| compound | symmetry | method | remark | formation energy per atom [eV per atom] |
|---|---|---|---|---|
| tetragonal Ru₂Co₂GeSi | P4mm | TM | doubtful | -0.03 |
| hexagonal AuTa₄C₂P | P-6m2 | RPA@r2SCAN | - | -0.67 |
| rhombohedral HfSeCl₂ | R3m | PBEsol | - | -1.09 |
| rhombohedral magnesium scandium sulfide (MgScS₂) | R-3m | HSE06 | - | -1.72 |